Calculated properties

compound	system	method	remark	result
EtOH adsorbed on GaN(0001), with NH2 on three in four of the top Ga atoms and NH3 on the rest	coverage 0.95 per nm², intact	r²SCAN+rVV10	the slab has an unscreened polarization field	deformation energy of the surface 0.11 eV; deformation energy of the adsorbate 0.02 eV; interaction energy of the deformed adsorbate and surface -0.61 eV; nonlocal dispersion term of the adsorption energy -0.19 eV
formation of CH2C* and H* from CH3C* on the Mo/N-terminated β-Mo2N(001) slab	-	RPBE//rev-vdW-DF2	not checked against measurements	reaction energy (each species adsorbed separately) -0.11 eV
CH3CC adsorbed on Al/Rh-terminated RhAl(110)	-	rev-vdW-DF2	-	shortest bond from adsorbate C to surface Al 1.93 Å; shortest bond from adsorbate C to surface Rh 2.20 Å; longest C-C bond length within the adsorbate 1.49 Å; C-H bond length within the adsorbate 1.10 Å
OH-terminated amorphous SiO2 (4.1 OH nm⁻²)	Zr atom (bonded to 4 Cl, and to 2 O of the surface) of intact adsorbed ZrCl4, coverage 0.69 per nm²	r²SCAN on r²SCAN+rVV10 geometries	one small patch, and a learned potential made the glass; the surface is metastable, as it has a lower form	Bader charge of Zr (ground state) 2.44 e; Bader charge of Zr (with the core hole, counting its charge) 2.39 e; adsorbate's gain of Bader electrons with the core hole (which overstates the charge transfer) 0.17
tetragonal SnO2 (P42/mnm) with 4.17% of the Sn atoms replaced by Sb (1.1×10²¹ cm⁻³)	periodic array of neutral dopants, at the undoped r2SCAN lattice, no spin-orbit coupling	LAK on r²SCAN geometries	the same calculation in HSE06 missed its lab check	calculated change in the band gap (undoped host with as many electrons in jellium) -0.002 eV; rise of the absorption edge (undoped host with as many electrons in jellium) 1.446 eV; optical effective mass (undoped host with as many electrons in jellium) 0.407 m_e; unscreened plasma energy (undoped host with as many electrons in jellium) 1.97 eV
neutral Y atom interacting with a neutral Te atom in vacuum	lowest electronic state found, relative to the separate atoms	scalar-relativistic LDA	not checked against measurements	interaction energy (0.35 Å apart) 8040.1 eV; interaction energy (0.4 Å apart) 5520.1 eV; interaction energy (0.45 Å apart) 3932.5 eV; interaction energy (0.5 Å apart) 2909.4 eV; interaction energy (0.6 Å apart) 1687.6 eV; interaction energy (0.7 Å apart) 1001.0 eV
neutral N atom interacting with a neutral Nb atom in vacuum	lowest electronic state found, relative to the separate atoms	scalar-relativistic CCSD(T)	not checked against measurements; less sure, as one determinant describes the pair poorly	interaction energy (0.8 Å apart) 113.2 eV
homogeneous gas reaction in which SiCl(CH3)3 and Zn(C2H5)2 swap ligands to yield Si(CH2CH3)(CH3)3 and Zn(C2H5)Cl	-	PBE0-D3(BJ)//ωB97X-D3(BJ)	not checked against measurements	activation enthalpy at 298 K (from separated reactants, singlet path) 123.3 kJ/mol
zinc blende GaP	Ni_Ga, with the pure elements as reservoirs	rev-vdW-DF2 with HSE06 band edges	not checked against measurements	formation energy with Fermi level in mid gap 1.17 eV; most stable charge with Fermi level in mid gap -1 e
gas-phase dissociation HfF4(NMe3) → HfF3(NMe3) + F	-	ωB97M-V//ωB97X-D3(BJ)	not checked against measurements	bond dissociation energy at 0 K 7.09 eV
ring opening of adsorbed cyclo[CCHCH(O)CHCHCH] to CHCHCHCCHCHO* on Ir(111)	-	optB88-vdW//rev-vdW-DF2	not checked against measurements	reaction energy (each species adsorbed separately) -0.46 eV
an extra Ru atom in amorphous Hf2Si2O5N2	charge +1, Fermi level at mid-gap, mean over cells' lowest sites	PBEsol on r²SCAN geometries	not checked against measurements; a learned potential made the glass	solution energy (against bulk Ru) 2.98 eV; solution energy (against a free Ru atom) -4.78 eV